[r2SCAN ΔSCF on r2SCAN+rVV10 geometries] bare Pnma-NiSi(010) (shortest cell edge along b), C atom (in CF; bonded to F, and to 2 Si and Ni of the surface) of reacted CF2 (split into CF (on Ni and Si) and F (on Si)), coverage 0.89 per nm² (remark: its lab check passed, but had no case like this; the thin slab distorts; the surface is metastable, as it has a lower form; other products may be lower): core-level C 1s binding energy (from the Fermi level, calibrated to one measured line) = 284.29 eV
[r2SCAN ΔSCF on r2SCAN+rVV10 geometries] pristine RuAl (110) facet, C atom (bonded to 2 H and C, and to 2 Ru of the surface) of intact adsorbed C2H4, coverage 1.00 per nm² (remark: its lab check passed, but had no case like this): core-level C 1s binding energy (from the Fermi level, calibrated to one measured line) = 284.46 eV
[HSE06 ΔSCF on r2SCAN+rVV10 geometries] α-cristobalite SiO2(101) with 4.9 single silanols per nm², C atom (in C12H16HfN; bonded to 3 H and C; one of 2 alike) of the adsorbed product of the step O-Hf(MeCp)2(OMe)* + NH3 → O-Hf(MeCp)2(NH2)* + MeOH (earlier: Hf(MeCp)2Me(OMe) binds at O-H and loses Me as CH4), coverage 0.61 per nm² (remark: its lab check passed, but had no case like this; the product may have lower forms): core-level C 1s binding energy (from the vacuum level of the adsorbate-free surface, calibrated to one measured line) = 290.83 eV
[HSE06 ΔSCF on r2SCAN+rVV10 geometries] NH2/NH-terminated β-Si3N4(0001) with 6.0 NH2 nm⁻² and 6.0 NH nm⁻², C atom (in C7H13HfN2; bonded to H, 2 C and Hf; one of 5 alike) of the adsorbed product of the step N-Hf(C5H5)(NMe2)2* + NH3 → N-Hf(C5H5)(NH2)(NMe2)* + HNMe2 (earlier: HfCp(NMe2)3 binds at N-H and loses NMe2 as HNMe2), coverage 0.67 per nm² (remark: its lab check passed, but had no case like this; the product may have lower forms): core-level C 1s binding energy (from the vacuum level of the adsorbate-free surface, calibrated to one measured line) = 289.07 eV